Calculated properties

Calculations on cubic Cu4RhSc [#216] (lattice fixed to that of TiRhCu4) with r²SCAN yield an electron-phonon coupling constant λ of 0.263 and an electrons' mean free path at 300 K of 6.884 nm.

With SCAN, we obtain for cubic Lu4C3 [#220] (lattice fixed to that of Sc4C3) (remark: doubtful: the gap is so narrow that the bands may be crossed or inverted) a computed band gap of 0.07 eV.

Calculations on hexagonal Ga2PdAgTi2 [#187] with r²SCAN yield a resistivity from phonons at 300 K (in the basal plane) of 84.41 μΩ cm, a resistivity from phonons at 300 K (along c) of 19.14 μΩ cm, an electron-phonon coupling constant λ of 0.644 and an electrons' mean free path at 300 K of 2.695 nm.

With HISS, we obtain for orthorhombic Ni3YSi2 [#65] a computed band gap of 0.00 eV.